PBEsol run on alpha-cristobalite SiO2 (101) surface carrying 4.9 × 10¹⁴ single silanols/cm², band of the rock of CH2 bonded to C and N (mixed with the rock of CH2 bonded to two C; the highest in wavenumber of 4 such; one mode per cell) at the reacting site after the step O-H* + SiMe3(NC4H8) → O-SiMe2(NC4H8)* + CH4, simulation cell of 1.6 nm² (remark: such values missed their lab check in r2SCAN+rVV10; the product may have lower forms) finished: harmonic wavenumber = 1061 cm-1
rev-vdW-DF2 run on clean p(2×2)-reconstructed Si(100) surface with asymmetric dimers, band of the symmetric C-H stretch of CH3 bonded to N (5 modes per cell) at the reacting site after the step HfCp(NMe2)3 → Hf(C5H5)(NMe2)2* + NMe2*, simulation cell of 1.2 nm² (remark: the product may have lower forms) finished: harmonic wavenumber (intensity-weighted mean) = 2868 cm-1
PBEsol run on hydroxylated (-111) face of monoclinic-phase HfO2 with singly coordinated OH at 2.3 nm⁻² and bridging OH at 2.3 nm⁻², band of the O-H stretch of OH bonded to Hf and Zr (one mode per cell) at the reacting site after the step O-H* + ZrCl4 → O-ZrCl3* + HCl, simulation cell of 1.3 nm² (remark: such values missed their lab check in r2SCAN+rVV10; the product may have lower forms) finished: harmonic wavenumber = 3650 cm-1
PBEsol run on β-Si3N4(10-10) (NH2: 4.5 nm⁻², NH: 4.5 nm⁻²), band of the rock of CH3 bonded to Si (the highest in wavenumber of 3 such; 3 modes per cell) at the reacting site after the step N-H* + SiMe3(NMe2) → N-SiMe3* + HNMe2, simulation cell of 1.3 nm² (remark: such values missed their lab check in r2SCAN+rVV10; the product may have lower forms) finished: harmonic wavenumber (intensity-weighted mean) = 827 cm-1